Computed values

1. CaLaMn2O6 in P21/m: r2SCAN+U Vzz(Ca) -3.01 ×10²¹ V/m², η of the EFG at Ca 0.35, Ca NQCC (absolute value) 2.96 MHz, highest Ca NQR frequency 0.628 MHz, Vzz(La) 5.10 ×10²¹ V/m², η of the EFG at La 0.64
2. MnFeSb6 in C2/m, No. 12: r2SCAN+rVV10 Mn 3d orbital occupancy per atom 5.6, band center ε_3d − EF of occupied Mn states -3.27 eV, Fe 3d orbital occupancy per atom 7.2, band center ε_3d − EF of occupied Fe states -1.43 eV, Sb 5s orbital occupancy per atom 1.7, band center ε_5s − EF of occupied Sb states -9.39 eV
3. Sr2CuZnO2Se2 in P3m1: DFT (r2SCAN) degree of spin polarization of the current -45 %
4. Ir3Pd in I4/mmm, No. 139: DFT (r2SCAN) V/N 14.3 Å³/atom
5. Ba5Sn2Bi5 in C2/m, No. 12: r2SCAN+rVV10 Ba 5d PDOS at EF (states/eV/Ba atom) 0.25, Sn 5s PDOS at EF (states/eV/Sn atom) 0.097, Sn 5p PDOS at EF (states/eV/Sn atom) 0.39, Bi 6s PDOS at EF (states/eV/Bi atom) 0.032, Bi 6p PDOS at EF (states/eV/Bi atom) 0.23
6. Hf2VRu5B2 in P4/mbm, No. 127: DFT (r2SCAN) enthalpy of formation -0.72 eV per atom
7. C13H11NO5 in P-1, No. 2: r2SCAN+rVV10 average QTAIM atomic volume of C 9.7 Å3, average QTAIM atomic volume of H 4.9 Å3, average QTAIM atomic volume of O 16.7 Å3, average QTAIM atomic volume of N 13.8 Å3
8. Pb(AsF6)2 in P-4m2, No. 115: r2SCAN+rVV10 average electron effective mass 1.50 m_0
9. Sr10Fe10O27 in Pmm2, No. 25: r2SCAN+U magnetization M 0.14 Bohr magnetons per atom
10. Ba3Au9Sn2 in Immm, No. 71: DFT (r2SCAN) density of electronic states at εF 0.32 per eV per atom
11. BaSrCa2Sb2O in I4mm, No. 107: hybrid DFT (HSE06) computed E_gap 1.20 eV
12. AgScGeS3 in Cmcm, No. 63: r2SCAN shifted to the HSE06 gap RI (long-wavelength limit) 3.08, electronic part of the relative permittivity (εel) 9.50, n(589 nm) 3.78, static electronic birefringence 0.160, optical anisotropy Δn (589 nm) 0.493, direct absorption edge (α = 1 μm⁻¹) 1.85 eV